Crystal, Symmetry, Method, Result
Y3Co2Si2, No. 57, r²SCAN, largest spin moment within a sphere 0.31 μB; best other order less best altermagnet -6.0 meV per magnetic atom
Zr6Rh5Au, No. 71, r²SCAN, volume 18.1 Å³/atom